{"formula": "Si0.5Ge0.5(100)-(2×1), with one H on each dimer atom", "case": "etch step (*Ge)SiF3 + HF(g) + H2O(g) → *GeH + H2O(g) + SiF4(g) (HF breaking the last Si-Ge back bond, with H2O as the proton's relay; once the site has reacted with 2 HF), at a site where one Si atom starts bonded to F at 1.58, F at 1.59, F at 1.59, Ge at 2.37 Å, 1.22 nm² cell", "xc": "ωB97M-V//r²SCAN+rVV10 with a CCSD(T) cluster correction", "remark": "not checked against measurements; one random arrangement of the alloy", "total adsorption energy of both molecules before reaction, negative if bound [eV]": -0.76, "reaction energy from the separated reactants to the separated products [eV]": -1.38, "energy change from the separated reactants to the products as adsorbed, desorption not included [eV]": -1.88, "E_des,total (both gaseous products) [eV]": 0.50}